At the r2SCAN+rVV10 level, R-3m PtCoO2(0001) on Fm-3m CaO(100) (remark: this method failed a lab check: work of separation) shows an interface separation energy of 1.81 J/m^2.
According to r2SCAN+rVV10, AlN(10-10) (P6<sub>3</sub>mc) deposited on Al<sub>2</sub>O<sub>3</sub>(01-12) (R-3c) has an interface separation energy of 1.53 J/m^2, a d<sub>min</sub> (film–substrate) of 1.84 Å and an interfacial dipole of 0.0891 eV.
According to r2SCAN+rVV10, HoRh(110) (Pm-3m) deposited on ZnS(110) (F-43m) has a d<sub>min</sub> (film–substrate) of 2.39 Å and an interfacial dipole of -0.756 eV.
According to r2SCAN+rVV10, RbCl(110) (Fm-3m) deposited on CsS(011) (Immm) has an interface separation energy of 0.277 J/m^2, a d<sub>min</sub> (film–substrate) of 3.24 Å and an interfacial dipole of 0.355 eV.
According to r2SCAN+rVV10, LaMg<sub>3</sub>(110) (Fm-3m) deposited on Ta<sub>5</sub>Ge<sub>3</sub>(110) (I4/mcm) has an interface separation energy of 2.78 J/m^2, a d<sub>min</sub> (film–substrate) of 2.93 Å and a contact potential difference Φ(LaMg<sub>3</sub>) − Φ(Ta<sub>5</sub>Ge<sub>3</sub>) of -0.410 eV.
According to r2SCAN+rVV10, P42/mnm MgF2(110) on I4/mmm Sr4As2O(110) has an interface separation energy of 0.704 J/m^2, a d<sub>min</sub> (film–substrate) of 2.37 Å and an interfacial dipole of 2.09 eV.
At the r2SCAN+rVV10 level, Cu<sub>2</sub>O(110) (Pn-3m) deposited on Ba<sub>2</sub>ZrO<sub>4</sub>(001) (I4/mmm) shows an interface separation energy of 1.65 J/m^2, a d<sub>min</sub> (film–substrate) of 1.77 Å and an interfacial dipole of 2.12 eV.
At the r2SCAN+rVV10 with HSE06 band edges level, P63/mmc Ti(10-10) on P4/nmm PbClF(001) (remark: this method failed a lab check: a barrier's change between two metals on one substrate) shows an electron barrier height of 1.36 eV and a hole barrier height of 2.92 eV.
At the r2SCAN+rVV10 level, RuAl(110) (Pm-3m) deposited on Na<sub>2</sub>Te(110) (Fm-3m) shows a d<sub>min</sub> (film–substrate) of 2.75 Å and an interfacial dipole of 1.90 eV.
According to r²SCAN, Pt<sub>4</sub>InSn (Cm) has a V/N of 17 Å³ per atom.
At the r2SCAN+rVV10 level, P213 RuSi(100) on I4/mmm Sr4As2O(001) shows an interface separation energy of 1.86 J/m^2, a d<sub>min</sub> (film–substrate) of 2.59 Å and an interfacial dipole of 1.73 eV.
At the r2SCAN+rVV10 level, ZrTa3Re4 (Im-3m) (partner: Zn(0001)) shows a W<sub>ad</sub> on Zn(0001) (r²SCAN+rVV10) of 3.68 J/m^2 and a r2SCAN+rVV10 wetting ratio with Zn(0001) of 3.09.